Simulation summary

Compound; Case; Functional; Remark; Energy of the relaxed post-impact slab and all outgoing species at rest, relative to the initial slab plus the isolated projectile [eV]
hydroxylated monoclinic HfO2(-111), with 2.3 terminal OH and 2.3 bridging OH per nm², after adding 6.1 HF per nm²; one impact of a neutral 25 eV Ar atom, at normal incidence onto a 0 K slab, aimed 0.1 Å from the highest Hf, flight line 1.56 Å from H (height 0.9 Å above the top) and 1.62 Å from H (height 0.8 Å above the top); r2SCAN; "not checked against measurements; a longer run might end differently; one trajectory, not a mean"; 4.16
α-cristobalite SiO2(101) surface with 4.9 F atoms per nm²; one impact of a neutral 50 eV Ar atom, incident along the surface normal, aim point 0.1 Å from the topmost Si, trajectory 0.72 Å from F (1.3 Å above the top) and 0.10 Å from Si (0.1 Å below the top), T = 0 K; r2SCAN+rVV10 on r2SCAN geometries; "not checked against measurements; one trajectory, not a mean"; 4.31
Si(100)-(2×1), with one H on each dimer atom, after 3.4 exchanges per nm² of H for F; one impact of a neutral 25 eV Ar atom, incident along the normal, on a line that passes 1.44 Å from F 1.5 Å above the top and 1.75 Å from Si at the top, slab at 0 K; r2SCAN; "not checked against measurements; one trajectory, not a mean"; 2.13
bare Si0.5Ge0.5(100), with buckled dimers (p(2×2)); one impact of a neutral 35 eV Ar atom, incident along the normal, on a line that passes 0.80 Å from Ge at the top and 1.81 Å from Ge 1.5 Å below the top, slab at 0 K; PBEsol on r2SCAN geometries; "not checked against measurements; not converged with the k-mesh; one trajectory, not a mean"; 2.87
bare Mo(110); one impact of a neutral 50 eV Ar atom, incident along the normal, aimed at a point 0.1 Å from the middle of the widest gap between the top atoms, on a line that passes 1.56 Å from Mo at the top and 1.72 Å from Mo at the top, slab at 0 K; r2SCAN+rVV10 on r2SCAN geometries; "not checked against measurements; a longer run might end differently; one trajectory, not a mean"; 3.06